Calculated properties

According to r2SCAN+rVV10, C6H12Li2O12S2 (No. 2) has a ΔE_f of -1.01 eV per atom.
According to r2SCAN, Gd2O2Se (No. 164) (remark: without LO-TO splitting) has a highest phonon wavenumber at q = 0 (without LO–TO splitting) of 440 1/cm.
At the r2SCAN level, Y2HfO5 (yttrium hafnium oxide) (No. 62) shows a gravimetric heat capacity at constant volume (298 K) of 0.364 kJ/(kg K).
According to r2SCAN+U, SrMgV(PO4)2 (P-1) (at 600 K) has a 3rd-order/2nd-order force ratio in percent for thermal displacements with classical statistics of 19, a % of heat-carrying phonon scattering from 4ph processes of 21 and a percentage of lattice thermal conductivity from wave-like tunnelling of 37.